We ran GGA-PBEsol on BeZnHg4Se4Te2 [Cm] (at 4 GPa) and found that its lattice constant a is 7.177 Å, its lattice parameter b is 12.39 Å, its unit-cell parameter c is 6.799 Å, its volumetric mass density is 7.952 g/cm³, its average distance from each atom to its closest neighbor is 2.414 Å and its avg. NN distance at the Be site (4 neighbors) is 2.206 Å.
When Mg2Pd3Sn2 [R3m, No. 160] is calculated with PET-OMAD-S (machine-learned potential), the lowest zone-centre optic mode frequency (negative when imaginary) is 70.30 1/cm.
When CaCrMnP2 [I-4m2, No. 119] is calculated with GGA-PBEsol, the transverse acoustic velocity v_T in polycrystalline form is 4.087 km/s and the Debye temperature derived from elastic moduli is 548.2 K.
We ran DD-r2SCANH on ScSeCl [F-43m, No. 216] and found that its theoretical minimum vertical band gap is 2.487 eV and its median optical transition energy is 5.047 eV.
We ran GGA-PBEsol on ordered In0.4Al0.6As0.6P0.4 [Imm2, No. 44] (pressure: 2 GPa) (remark: doubtful) and found that its average high-frequency dielectric constant is 10.15 and its directionally averaged long-wavelength refractive index is 3.187.
When Cu2CdSiSTe2Se [Cm, No. 8] is calculated with HSE06 hybrid DFT, the lattice constant a is 8.275 Å, the lattice parameter b is 8.424 Å, the unit-cell parameter c is 6.957 Å, the volumetric mass density is 5.365 g/cm³, the average distance from each atom to its closest neighbor is 2.373 Å and the conventional unit-cell parameter β is 126.0 °.
When ordered Ba0.5Sr0.5TiN2 [I-4, No. 82] is calculated with r2SCAN+D3(BJ)-ATM, the cell volume per atom is 16.2 A^3/atom.
We ran SCAN on half-Heusler TiIrAs [F-43m, No. 216] and found that its theoretical minimum vertical band gap is 0.897 eV.
We ran r2SCAN meta-GGA on Cu8SnSi [P4/m] and found that its E_form is 0.00 eV per atom.
We ran vdW-DF2 on hexagonal close-packed Al (uniaxial strain ε = +1.6% along [0001]) and found that its average DOS within approximately ±0.2 eV of the Fermi level is 0.431 states/eV per atom, its avg. Fermi velocity v_F is 15.23 10⁵ m/s and its uniaxial stress σ (positive in tension) is 1.095 GPa.
We ran r2SCAN meta-GGA on ThTeF2 [Pmmn, No. 59] (uniaxial strain ε = -2.4% along [001]) and found that its theoretical electronic band gap is 1.69 eV.
We ran r2SCAN meta-GGA on ordered Al0.25In0.75Se [Pm-3m, No. 221] and found that its cell volume per atom is 24.0 A^3/atom.
We ran r2SCAN meta-GGA on Pt5Al [Cmmm] and found that its average DOS within approximately ±0.2 eV of the Fermi level is 0.774 states/eV per atom.
When Hf2ZrNi [P4/mmm, No. 123] is calculated with SevenNet-0 (machine-learned potential), the lowest zone-centre optic mode frequency (negative when imaginary) is 59.05 1/cm.
When LaBiRuAlO6 [R3, No. 146] is calculated with MACE-MPA-0 (machine-learned potential), the lowest zone-centre optic mode frequency (negative when imaginary) is 84.13 1/cm.
When InB3N4 [P-4m2, No. 115] is calculated with GGA-PBEsol, the E_form is -0.58 eV per atom.
When Ba4CoCuO6 [C2/m, No. 12] is calculated with HSE06 hybrid DFT, the net magnetic moment μ is 0.17 μB/atom.
We ran HSE06 hybrid DFT on AuCd-type NbPt (uniaxial strain ε = -1.6% along [001]) and found that its cell volume per atom is 15.9 A^3/atom.
We ran MACE-MPA-0 (machine-learned potential) on Rb2NaInBr4 [P2/m, No. 10] and found that its E_form is -1.55 eV per atom.
When HfMo3S6Te2 [P3m1] is calculated with DFT-LDA, the average DOS within approximately ±0.4 eV of the Fermi level is 0.185 states/eV per atom.
When Ni8Al3C [P422, No. 89] is calculated with BEEF-vdW, the E_form is -0.05 eV per atom.
When ordered Ga0.2Al0.8As [Imm2, No. 44] is calculated with GFN1-xTB (tight binding), the Voigt–Reuss–Hill shear modulus is 28.23 GPa, the Young's modulus (Voigt–Reuss–Hill average) is 73.92 GPa, the Poisson's ratio (Voigt–Reuss–Hill average) is 0.309, the empirically predicted hardness H_V is 4.263 GPa, the longitudinal acoustic velocity (polycrystalline average) is 4.968 km/s and the transverse acoustic velocity v_T in polycrystalline form is 2.610 km/s.
We ran GW (G₀W₀@r2SCAN) on Cs5AgCl4 [I4/mmm] (on the lattice of Cs5AgBr4) and found that its theoretical electronic band gap is 3.77 eV.
When GaAl2BP4 [Pmm2, No. 25] is calculated with r2SCAN meta-GGA, the longest center-to-vertex distance in the P coordination polyhedron is 2.350 Å.